First-principles data

Within r2SCAN, a (101) slab of L10 CuAu (19.9 Å film) is found to have a mean distance to the nearest neighbour of 2.672 Å, a distance between the film's outermost nuclei of 18.05 Å and a shortest distance between two atoms of 2.659 Å.
Within DD-RSH-CAM, Cl on the I site (Cl_I) (site 3 of 3) in InCuBrI₃ [P1, No. 1] (1 in 15) is found to have a calculated widest gap near the Fermi level of 4.246 eV and a calculated gap between filled and empty levels of 4.246 eV.
Within EV93, Pb₃Zr₅P [P6₃/mcm, No. 193] is found to have a density of states within about 0.4 eV of the Fermi level of 0.554 states/eV per atom.
Within HSE06, Sn₂InFe₃ [Cmmm, No. 65] (remark: not the ground state) is found to have a calculated band gap of 0.00 eV.
A (010) slab of Fe₂CoSe₄ [C2/m, No. 12] (3.5 Å film) was studied in BEEF-vdW (remark: doubtful), where its calculated band gap equals 0.00 eV.
Pt on the vanadium site (Pt_V) in corundum-type vanadium(III) oxide (1 in 16) was studied in PBEsol, where its density of states within about 0.4 eV of the Fermi level equals 0.581 states/eV per atom, its spin polarisation near the Fermi level equals 16.28 %, its net spin moment of the cell equals 14.36 μB and its largest spin moment on one atom equals 1.064 μB.
Si on the Ge site (Si_Ge) in FeRuTiGe [F-43m, No. 216] (1 in 8) was studied in r2SCAN, where its substitution energy equals -0.86 eV.
Within HSE06, Cu3VSSe3 [R3m] is found to have a bulk modulus of 35 GPa.
A (001) slab of nickel monoboride [Pnma, No. 62] (11.8 Å film) was studied in PBEsol, where its density of states within about 0.2 eV of the Fermi level equals 0.403 states/eV per atom.
Within r2SCAN+rVV10+SOC, a freestanding sheet of ruthenium monosulfide [P4/nmm, No. 129] (1 layer) is found to have a work function of 4.81 eV.
Within HSE06, the (11-20) surface of Cd3Hg2Se5 [R3m] (4.3 Å film) is found to have a calculated band gap of 2.34 eV.
A (110) slab of Co₂La₆N [C2/m, No. 12] (11.2 Å film) was studied in r2SCAN+rVV10+SOC (remark: doubtful: it includes the strain energy of another functional's geometry), where its surface energy equals 0.78 J/m².
Te on the Se site (Te_Se) in InCu₂SeS₂ [Cc, No. 9] (1 in 6) was studied in HSE06, where its density of states within about 0.4 eV of the Fermi level equals 0.366 states/eV per atom.
A neutral Au vacancy in PtAuBi2 [R-3m] (28-atom cell) was studied in r2SCAN, where its density of states within about 0.4 eV of the Fermi level equals 0.428 states/eV per atom.
Sn₃Ru₂Zr₃ [P-62m, No. 189] was studied in PBEsol, where its density of states within about 0.4 eV of the Fermi level equals 0.468 states/eV per atom.
Within HSEsol, a freestanding sheet of HgTeSe₂ [C2/m, No. 12] (1 layer) is found to have a calculated smallest direct gap of 2.235 eV.
D019 WIr3 [P63/mmc] was studied in LDA, where its density of states within about 0.4 eV of the Fermi level equals 0.566 states/eV per atom.
Within optB86b-vdW, Zr4AsSeS4 [Cm] is found to have a density of states within about 0.4 eV of the Fermi level of 0.435 states/eV per atom.
A (10-10) slab of AlInAg₂Sc₄ [R-3m, No. 166] (5.6 Å film) was studied in PBEsol, where its density of states within about 0.2 eV of the Fermi level equals 1.111 states/eV per atom.
A neutral vacant Sn site (Va_Sn) in BiSnCoLa₄ [P2₁/m, No. 11] (28-atom cell, from the pure elements) was studied in PBEsol (remark: doubtful: it relaxed to a cell whose proportions differ from the given one's by over 8%), where its formation energy equals 2.90 eV.
Within LDA, a neutral Pd vacancy (site 2 of 3) in MoPd5 [Cmmm] (36-atom cell, Mo-rich) (remark: doubtful: it includes the strain energy of another functional's geometry) is found to have a formation energy of 2.02 eV.
A neutral vacant Ba site (Va_Ba) (site 2 of 2) in Fe₂HfBa₃O₉ [P-3m1, No. 164] (30-atom cell) was studied in PBEsol (remark: doubtful: the moment doesn't fit the electron count, so bands are partly filled on this k-mesh), where its net spin moment of the cell equals 13.84 μB and its largest spin moment on one atom equals 2.869 μB.
Within rev-vdW-DF2, a freestanding sheet of SnPbTe₂ [Amm2, No. 38] (2 layers) is found to have an electron effective mass of 0.10 electron masses.
ZrSe2 [R-3m] was studied in rev-vdW-DF2, where its shear modulus (Hill average) equals 15.15 GPa, its Young's modulus (Hill average) equals 39.26 GPa, its elastic constant C11 equals 107.4 GPa, its elastic constant C12 equals 22.93 GPa, its elastic constant C13 equals 9.50 GPa and its elastic constant C33 equals 35.08 GPa.
Within r2SCAN+rVV10, Ti on the In site (Ti_In) (site 2 of 2) in ε-indium monoselenide (1 in 16) is found to have a net spin moment of the cell of 1 μB and a largest spin moment on one atom of 0.816 μB.
Zr4Pd3PtSnGeSi2 [Cm] was studied in r2SCAN0, where its calculated band gap equals 1.55 eV.
Within r2SCAN, Cd substituting for Mg (next to 8 Au and 6 Mg) in Mg4YAu5 [P4/mmm] (1 in 16) is found to have a substitution energy of 0.72 eV.
A neutral Zr vacancy (next to 4 Mg and 8 Zr) in MgZr3 [P4/mmm] (36-atom cell) was studied in r2SCAN, where its mean outward shift of the defect site's first shell of neighbours equals -0.003 Å and its largest shift of a host atom equals 0.035 Å.
Within r2SCAN+SOC, a (100) slab of MoWTa₆ [I4/mmm, No. 139] (4.6 Å film) (remark: doubtful) is found to have a density of states within about 0.2 eV of the Fermi level of 1.445 states/eV per atom.
A (100) slab of NiCaSb₂ [P4/nmm, No. 129] (6.5 Å film) was studied in HISS, where its calculated band gap equals 0.00 eV.
Within PBEsol, Zn₂CdSTe₂ [P3m1, No. 156] is found to have a calculated widest gap near the Fermi level of 0.645 eV and a calculated gap between filled and empty levels of 0.645 eV.
Within BLYP, β-cobalt pyroarsenate is found to have a largest spin moment on one atom of 2.532 μB.